DFT results

r²SCAN predicts that calcium tin nitride (Ca7SnN6) in Ibam (at 300 K) has a κph ∥ a of 2.9 W/(m K), a κ_lat (b axis) of 3.2 W/(m K) and a κL,c of 2.4 W/(m K).
r²SCAN predicts that NaY(PO4)F in C2/m (at 300 K) has a κph ∥ a of 2.2 W/(m K), a κ_lat (b axis) of 1.7 W/(m K) and a κL,c of 2.0 W/(m K).
r²SCAN gives NaBrO3 in P213 (at 300 K) a lattice thermal conductivity of 1.2 W/(m K), a phonon thermal conductivity of the isotopically pure crystal of 1.2 W/(m K), a κL at 100 nm grain size of 1.1 W/(m K), a phonon thermal diffusivity Dph of 0.56 mm²/s, a volumetric heat capacity at constant volume of 2.21 MJ/(m³ K) and a specific-heat-weighted anharmonic phonon linewidth in percent of frequency of 5.2.
r2SCAN+rVV10 predicts that AlSe in P-6m2 (at 300 K) has a lattice thermal conductivity of 24 W/(m K), a phonon thermal conductivity of the isotopically pure crystal of 28 W/(m K), a κL at 100 nm grain size of 11 W/(m K), a phonon thermal diffusivity Dph of 16 mm²/s, a volumetric heat capacity at constant volume of 1.48 MJ/(m³ K) and a specific-heat-weighted anharmonic phonon linewidth in percent of frequency of 0.61.